When Ba2CuZn6Ga (space group R-3m) is calculated with r2SCAN, the field gradient Vzz (Ba) is -8.86 ×10²¹ V/m², the field gradient's asymmetry (Ba) is 0.00, the quadrupole coupling size (Ba) is 50.5 MHz, the highest NQR line (Ba) is 25.3 MHz, the field gradient Vzz (Cu) is 0.64 ×10²¹ V/m² and the field gradient's asymmetry (Cu) is 0.00.